## KNa4CuO3 (P4mm)
r2SCAN results
formation energy: -1.26 eV per atom